Computed values

[PBEsol ΔSCF on r2SCAN+rVV10 geometries] α-cristobalite SiO2(101) with 4.9 single silanols per nm², C atom (in C2H4Ga; bonded to 2 H, C and Ga; one of 2 alike) of the adsorbed product of the step O-GaEt2* → O-Ga(CH2CH2)* + C2H6 (earlier: GaEt3 binds at O-H and loses Et as C2H6), coverage 0.61 per nm² (remark: not checked against measurements; the product may have lower forms): core-level C 1s binding-energy shift relative to C bonded to 2 H, C and Ga in gaseous GaEt3 = -0.49 eV